Simulation summary

RbAg3Te2 in P-3m1 by WC (remark: doubtful: it relaxed to a cell whose proportions differ from the given one's by over 8%; without LO-TO splitting) → highest phonon wavenumber at q = 0 (without LO–TO splitting) 239 cm-1